Computed values

3-hexyne adsorbed on Co(0001), with a full layer of H in fcc hollows, undissociated, 1.19 molecules/nm²; vdW-DF2 (remark: at best metastable, as a reacted form is lower in r2SCAN+rVV10); length of the shortest adsorbate-to-surface C-Co bond: 2.00 Å